Computed values

When the V-Cu-Cd compound VCuCd2 in P4/mmm is calculated with LDA (remark: not the ground state; doubtful: it includes the strain energy of another functional's geometry), the energy of formation is 0.33 eV per atom.
When Y3Ni4Si4 (yttrium nickel silicide) in Immm is calculated with r2SCAN+rVV10, the energy of formation is -0.81 eV per atom.
When CaBi2TiO6 (calcium bismuth titanium oxide) in P-6m2 is calculated with PBEsol, the energy of formation is -1.99 eV per atom.
We ran PET-OMat-S (machine-learned potential) on Ga3Al2N4Sb in Cm and found that its energy of formation is -0.46 eV per atom.
We ran r2SCAN on SnGe2SiSe8 in P-4 and found that its energy of formation is -0.38 eV per atom.
When K2SnSeTe in P21/m is calculated with PET-OMat-S (machine-learned potential), the energy of formation is -0.85 eV per atom.
We ran LDA on ordered Ga2.5Al0.5NAs2 in Cm (remark: doubtful: it includes the strain energy of another functional's geometry) and found that its energy of formation is -0.29 eV per atom.
We ran PBEsol on K2TeF2Cl4 in I4/mmm and found that its energy of formation is -1.64 eV per atom.